{"compound": "hcp tantalum", "method": "DFT (PBE)", "density [g/cm³]": 16.03, "mean distance to the nearest neighbour [Å]": 2.904, "lattice constant a [Å]": 2.904, "lattice constant c [Å]": 5.132, "mean distance from the Ta site to its 12 nearest neighbours [Å]": 2.985, "measured": "Ta (cubic, Im-3m): density = 16.6 g/cm³"}
{"compound": "AlInO3", "space_group": "R3c", "system": "-2% (0001) biaxial strain", "method": "DFT (PBE)", "energy relative to the unstrained cell [meV/atom]": 12.43, "mean in-plane stress, positive in tension [GPa]": -9.393}
{"compound": "GaIn2Cu3O6", "space_group": "C2/m", "method": "MACE-MPA-0 (machine-learned potential)", "shear modulus (Hill average) [GPa]": 41.07, "Young's modulus (Hill average) [GPa]": 110.8, "Poisson's ratio (Hill average)": 0.349, "longitudinal speed of sound in a polycrystal [km/s]": 5.402, "transverse speed of sound in a polycrystal [km/s]": 2.603, "elastic Debye temperature [K]": 366.9}
{"compound": "tungsten dioxide", "system": "2D sheet", "method": "DFT (PBEsol)", "mean in-plane Young's modulus of the sheet [N/m]": 246.5}
{"compound": "ordered Fe2As0.5P0.5", "space_group": "P2_1/m", "system": "FM state", "method": "WC", "magnetic moment [μB per atom]": 1.01}
{"compound": "Fe3PtNi", "space_group": "P4mm", "system": "+2.4% uniaxial strain along [001], other dimensions held", "method": "DFT (PBEsol)", "remark": "doubtful", "density of states within about 0.2 eV of the Fermi level [states/eV per atom]": 0.789, "spin polarisation near the Fermi level [%]": -48.28, "energy relative to the unstrained cell [meV/atom]": 5.420}
{"compound": "SZO", "space_group": "P6_3/mmc", "method": "RPBE", "electron effective mass [electron masses]": 0.66}
{"compound": "Sn5CdO6", "space_group": "Cm", "method": "DFT-LDA", "hole mass (harmonic mean over directions) [m_e]": 1.056, "shear modulus (Hill average) [GPa]": 23.33, "Young's modulus (Hill average) [GPa]": 61.36, "Poisson's ratio (Hill average)": 0.315, "longitudinal speed of sound in a polycrystal [km/s]": 3.600}
{"compound": "B2 CuPd", "system": "under an applied pressure of 3 GPa", "method": "revPBE", "remark": "doubtful", "density of states within about 0.2 eV of the Fermi level [states/eV per atom]": 0.653}
{"compound": "GaSc2N3", "space_group": "I4/mmm", "method": "PET-OMAD-S (machine-learned potential)", "bulk modulus [GPa]": 204}
{"compound": "CuRu", "space_group": "P-6m2", "method": "LAK", "density of states within about 0.2 eV of the Fermi level [states/eV per atom]": 1.154, "mean Fermi velocity [10⁵ m/s]": 3.846}
{"compound": "ordered Si0.125Ge0.875", "space_group": "Cm", "method": "rSCAN", "computed band gap [eV]": 0.21}
{"compound": "AlAuGd", "space_group": "Pnma", "method": "PBE+U", "largest spin moment on one atom [μB]": 6.950}
{"compound": "Sn3MgO4", "space_group": "P4mm", "method": "DFT-LDA", "electron effective mass [electron masses]": 0.44}
{"compound": "AlInS3", "space_group": "R-3", "method": "SevenNet-0 (machine-learned potential)", "shear modulus (Hill average) [GPa]": 16.50, "Young's modulus (Hill average) [GPa]": 45.97, "elastic constant C11 [GPa]": 121.0, "elastic constant C12 [GPa]": 71.21, "elastic constant C13 [GPa]": 43.39, "elastic constant C33 [GPa]": 98.56}
{"compound": "V2Nb2Ta2C5N", "space_group": "Pm", "system": "+1% (001) biaxial strain", "method": "DFT (PBEsol)", "longest distance from Nb to its first shell of neighbours [Å]": 2.177, "strain normal to the (001) plane [%]": -1.320}
{"compound": "InAlSc4N6", "space_group": "C2/m", "system": "uniaxial strain ε = -1% along [010]", "method": "DFT (PBEsol)", "energy relative to the unstrained cell [meV/atom]": 1.341, "uniaxial stress, positive in tension [GPa]": -3.726}
{"compound": "ordered Sc0.75In0.25N", "space_group": "P4/mmm", "method": "SevenNet-0 (machine-learned potential)", "bulk modulus [GPa]": 196}
{"compound": "AlGaLu2O6", "space_group": "Cm", "method": "DFT (PBE)", "density [g/cm³]": 7.497, "mean distance to the nearest neighbour [Å]": 1.937, "lattice constant a [Å]": 12.28, "lattice constant b [Å]": 3.278, "lattice constant c [Å]": 5.991, "β of the conventional cell [°]": 94.23}
{"compound": "Cd2HgZnS4", "space_group": "P3m1", "system": "-3% uniaxial strain along [11-20]", "method": "GW (G0W0@PBE)", "computed band gap [eV]": 1.16}
{"compound": "NiTiLa2O6", "space_group": "P4/mmm", "method": "DFT (PBEsol)", "computed band gap [eV]": 0.00}
{"compound": "PdNi2TaTi2Ge3", "space_group": "Amm2", "system": "+1.5% (001) biaxial strain", "method": "vdW-DF", "computed band gap [eV]": 0.00}
{"compound": "2H-WSe2", "space_group": "P63/mmc", "system": "+0.5% biaxial strain in the (0001) plane", "method": "DFT-LDA", "electron effective mass [electron masses]": 0.44}
{"compound": "AgBiGe2P4", "space_group": "I-4", "method": "PET-OMat-S (machine-learned potential)", "volume [Å³ per atom]": 23.9}